RhPdCuSn (No. 119)
functional: r2SCAN meta-GGA
magnetic moment per atom: 0.00 Bohr magnetons per atom

Zn3AsI3 (No. 6)
functional: r2SCAN meta-GGA
cell volume per atom: 31.2 Å³ per atom

BaPtCd (No. 62), (100) face
functional: DFT (PBE)
vacuum work function: 2.18 eV

1.15 µm of Al3InAs4, doped to 1e15 cm⁻³
functional: golden-rule ionisation rates on PBE orbitals with energies matched to HSE06
impact ionisation threshold for electrons: 3.34 eV

K2Na2Mg3H10 (No. 139)
functional: r2SCAN meta-GGA
calculated density: 1.60 g/cm3
E_hull (compound itself excluded from the hull): 10 meV per atom
E_coh per atom: 2.23 eV per atom

CsGaS2-mC16 (No. 15)
functional: an optimally tuned hybrid (PBE-based, with a spin-orbit correction)
offset of the lowest direct gap above the band gap, calculated with the optimally tuned hybrid: 0.02 eV

InP: InP with 1 Si and 2 H added, and 2 In removed, structure bb84a5
functional: our DFT code (PBEsol)
energy change from the start: 1.13 eV

Nb2Sn5 (No. 12)
functional: r²SCAN+rVV10
calculated density: 8.07 g/cm3
E_hull (compound itself excluded from the hull): 51 meV per atom
E_coh per atom: 4.50 eV per atom
electronic DOS g(E_F): 0.55 per eV per atom

IrAl (B2) at Al richness 0.32
functional: VASP (PBEsol)
average E_surf: 2.17 J m-2
contribution of the dominant facets to the total surface area: 87.2 %
spread of the work function Φ: 131 meV

LiBaPd (No. 129)
functional: r2SCAN meta-GGA
cell volume per atom: 26.1 Å³ per atom

Si2O3S (No. 46)
functional: r²SCAN+rVV10
magnetic moment per atom: 0.00 Bohr magnetons per atom

alpha-molybdenum monoboride
functional: r2SCAN meta-GGA
calculated bandgap energy: 0.00 eV
expt.: band gap = 0 eV (α, metallic, no gap)

UO2Br2 (Pmna)
functional: HSE06 hybrid DFT
calculated bandgap energy: 3.22 eV

Cd knocked out of InSb at +1% strain
functional: VASP (LDA)
E_a (return): 0.248 eV
Ω_rel (pair): -19.8 Å^3

ZrSn2S4 (C2/m)
functional: a learned potential, which relaxed it where DFT didn't
MLIP-relaxed volume: 26.25 Å³ per atom
MLIP formation energy of the MLIP-relaxed structure: -1.029 eV per atom
MLIP hull distance at the MLIP-optimized geometry: 42 meV per atom

CdTaAsO6 (No. 149)
functional: HSE06 hybrid DFT
calculated bandgap energy: 3.79 eV

Na8(O2)(PO4)2 (P-1)
functional: r2SCAN meta-GGA
heat of formation: -2.11 eV per atom

LiMgF3 (No. 161)
functional: r2SCAN meta-GGA
heat of formation: -3.56 eV per atom

NdNi2As2 (No. 129)
functional: DFT-LDA
heat of formation: -0.90 eV per atom

annealed Ga-doped Ge (Ga content 10^20.29 cm⁻³, growth temperature 850 °C, hydrogen pressure during growth 10^−1.5 bar, annealing temperature 650 °C)
functional: our DFT code (r²SCAN)
log10 p (cm^-3): 20.29
thermal ionisation energy of the acceptor: 0.00847 eV
log₁₀ of the solute saturation concentration in cm⁻³: 20.91

MgTeO4 (Cmmm)
functional: r²SCAN+rVV10
heat of formation: -1.82 eV per atom

Cs6Al4O9 (No. 166)
functional: r2SCAN meta-GGA
heat of formation: -2.51 eV per atom

KAgF2 (No. 166)
functional: HSE06 hybrid DFT
calculated direct band gap: 3.83 eV

Si: the Si(001) surface with 1 P and 2 H added, and 2 Si removed, structure 5aed02
functional: our DFT code (PBEsol)
energy change from the start: -0.61 eV

B-doped diamond (C) with a dopant concentration of 10^19.6 cm⁻³, annealed at 600 °C after growth at 1700 °C and a hydrogen pressure of 10^−1 bar
functional: HSE (25% exact exchange, 33% in cubic BN) defect energies in mass action
remark: hydrogen from H2 or its compound with the anion, whichever gives it the lower chemical potential
log10 p (cm^-3): 18.03
log₁₀ of the solute saturation concentration in cm⁻³: 19.82
dopant supersaturation: -0.161 eV

Hf2RePd (Fm-3m), (110) surface
functional: r²SCAN+rVV10
surface energy per unit area: 2.40 J m-2

K2NiF4-type dicalcium silicate, (001) face
functional: r2SCAN meta-GGA
surface energy per unit area: 0.90 J m-2

Na4BaO3 (No. 148), element: Na, temperature: 600, vacancies: 2
functional: PET-MAD, by classical dynamics
log₁₀ D_tr of Na (or upper bound) at 600 K for a vacancy fraction of 2% on its sublattice (universal-potential MD): -6.04 cm²/s
log10 partial ionic conductivity of sodium at 600 K with 2% of Na sites unoccupied (MD with a universal ML force field, value or upper bound): -0.75 S/cm

4H-SiC crystal grown in hydrogen (10^−1 bar, 2200 °C, anion share 1) with Al incorporated at 10^20.4 cm⁻³ and then heat-treated at 1200 °C
functional: VASP (PBEsol with hybrid band edges)
remark: hydrogen from H2 or its compound with the anion, whichever gives it the lower chemical potential; in holes, at the solubility limit
common logarithm of the doping limit per cubic centimetre: 18.02

tin dioxide (No. 62)
functional: HSE06 hybrid DFT
calculated bandgap energy: 3.26 eV
expt.: SnO2 (P42/mnm): band gap = 3.7 eV (n-type)

HgU2O7 (No. 12), gap: HSE06, wavelength: 589, thickness: 500
functional: HSE06 (with PBE's spin-orbit coupling added)
calculated difference between the minimum direct and fundamental band gaps including spin–orbit coupling: 0.34 eV

bismuth scandate (No. 148)
functional: r²SCAN+D4
calculated density: 6.49 g/cm3
E_hull (compound itself excluded from the hull): 78 meV per atom